Simulation summary

Crystal & Space group & System & Theory & Calculated direct band gap [eV] \\
\hline
Sr2TaNbF14 & Pm & +1.5% biaxial strain in the (001) plane, other dimensions held & HSE & 6.986 \\